Calculated properties

Al<sub>2</sub>O<sub>3</sub> on a 4H-SiC(0001) substrate, mean line of the regular Al atoms inside the amorphous Al2O3 in a stack | r2SCAN ΔSCF on HSE06 geometries (remark: one small model of the interface) | core-level Al 2p binding energy (from the valence band maximum of 4H-SiC, calibrated to one measured line): 74.46 eV
monoclinic HfO2(001) between Ti3AlC(001) electrodes, added Al atom (bonded to 4 O at 1.77 to 1.82 Å; 2.8 Å into the monoclinic HfO2(001) from the electrode's outer plane) at Al on Hf's site (2.8 Å into the monoclinic HfO2(001) from the electrode's outer plane) in a stack | r2SCAN ΔSCF (remark: atoms' shifts narrowly missed their lab check; one small model of the interface; the stack's own moments are left out) | core-level Al 2p binding energy (from the Fermi level, calibrated to one measured line): 75.30 eV
Al<sub>2</sub>O<sub>3</sub> on the In-terminated InP(001) surface, mean line of the regular Al atoms inside the amorphous Al2O3 in a stack | HSE06 ΔSCF (remark: one small model of the interface) | core-level Al 2p binding energy (from the valence band maximum of InP, calibrated to one measured line): 73.42 eV
o-Hf<sub>0.5</sub>Zr<sub>0.5</sub>O<sub>2</sub> layer with a TiN(111) electrode on each side, added Al atom (bonded to 2 N at 1.98 to 2.29 Å, 2 Ti at 2.98 to 3.10 Å and 2 Zr at 2.99 to 3.12 Å; in the electrode's outer plane that the polarization points towards) at Al on Ti's site (in the electrode's outer plane that the polarization points towards) in a stack | PBEsol ΔSCF on r2SCAN geometries (remark: atoms' shifts narrowly missed their lab check; one small model of the interface; includes a wider rearrangement of the stack; atoms move off their sites; the stack's own moments are left out; the oxide's binding energies are probably too high) | core-level Al 2p binding energy (from the Fermi level, calibrated to one measured line): 73.51 eV
amorphous Al2O3 between TiN(001) electrodes with 5.2 more O per nm², Al atom (bonded to 5 O at 1.76 to 2.00 Å; 2.2 Å from the defect's centre; 4.0 Å into the amorphous Al2O3 from the electrode's outer plane) at an O vacancy (3.9 Å into the amorphous Al2O3 from the electrode's outer plane) in a stack | LAK ΔSCF on r2SCAN geometries (remark: atoms' shifts narrowly missed their lab check; one small model of the interface; the stack has a lower, rebuilt form; the oxide's binding energies are probably too high) | core-level Al 2p binding energy (from the Fermi level, calibrated to one measured line): 74.54 eV
amorphous Al<sub>2</sub>O<sub>3</sub> capped with amorphous ZrO<sub>2</sub>, mean line of the regular Al atoms inside the amorphous Al2O3 in a stack | r2SCAN ΔSCF on HSE06 geometries (remark: one small model of the interface) | core-level Al 2p binding energy (from the valence band maximum of amorphous ZrO2, calibrated to one measured line): 72.52 eV
Al<sub>2</sub>O<sub>3</sub> on the cation-terminated In<sub>0.5</sub>Ga<sub>0.5</sub>As(001) surface, mean line of the regular Al atoms inside the amorphous Al2O3 in a stack | HSE06 ΔSCF (remark: one small model of the interface; the alloy is an ordered stand-in) | core-level Al 2p binding energy (from the valence band maximum of In0.5Ga0.5As, calibrated to one measured line): 74.05 eV
amorphous Al<sub>2</sub>O<sub>3</sub> layer between (110)-oriented tungsten electrodes with an additional 6.2 oxygen atoms per square nanometre, Al atom (bonded to 4 O at 1.69 to 1.81 Å; 5.4 Å into the amorphous Al2O3 from the electrode's outer plane) in a stack | PBEsol ΔSCF on r2SCAN geometries (remark: atoms' shifts narrowly missed their lab check; one small model of the interface; the stack has a lower, rebuilt form; the oxide's binding energies are probably too high) | core-level Al 2p binding energy (from the Fermi level, calibrated to one measured line): 74.95 eV
amorphous Al<sub>2</sub>O<sub>3</sub> MIM capacitor with Ru(0001) electrodes, Al atom (bonded to 3 O at 1.77 to 1.85 Å and 2 Ru at 2.52 to 2.92 Å; 2.3 Å into the amorphous Al2O3 from the electrode's outer plane) in a stack | r2SCAN ΔSCF (remark: atoms' shifts narrowly missed their lab check; one small model of the interface; the stack has a lower, rebuilt form; the oxide's binding energies are probably too high) | core-level Al 2p binding energy (from the Fermi level, calibrated to one measured line): 73.73 eV
amorphous Al<sub>2</sub>O<sub>3</sub> MIM capacitor with Pt(111) electrodes, Al atom (bonded to 6 O at 1.79 to 2.27 Å; 3.9 Å into the amorphous Al2O3 from the electrode's outer plane) in a stack | PBEsol ΔSCF on r2SCAN geometries (remark: atoms' shifts narrowly missed their lab check; one small model of the interface; the oxide's binding energies are probably too high) | core-level Al 2p binding energy (from the Fermi level, calibrated to one measured line): 73.93 eV
orthorhombic Hf0.5Zr0.5O2 between W(001) electrodes with 6.0 more O per nm², added Al atom (bonded to 4 O at 1.80 to 1.85 Å; 3.1 Å into the orthorhombic Hf0.5Zr0.5O2 from the electrode's outer plane that the polarization points towards) at Al on Zr's site (3.1 Å into the orthorhombic Hf0.5Zr0.5O2 from the electrode's outer plane that the polarization points towards) in a stack | PBEsol ΔSCF on r2SCAN geometries (remark: atoms' shifts narrowly missed their lab check; one small model of the interface; the stack has a lower, rebuilt form; the oxide's binding energies are probably too high) | core-level Al 2p binding energy (from the Fermi level, calibrated to one measured line): 74.68 eV
amorphous Al2O3 between Mo(110) electrodes with 6.2 more O per nm², Al atom (bonded to 6 O at 1.87 to 2.09 Å; bonded to the added O; 3.3 Å into the amorphous Al2O3 from the electrode's outer plane) at interstitial O (3.5 Å into the amorphous Al2O3 from the electrode's outer plane) in a stack | PBEsol ΔSCF on r2SCAN geometries (remark: atoms' shifts narrowly missed their lab check; one small model of the interface; the stack has a lower, rebuilt form; includes a wider rearrangement of the stack; the oxide's binding energies are probably too high) | core-level Al 2p binding energy (from the Fermi level, calibrated to one measured line): 75.16 eV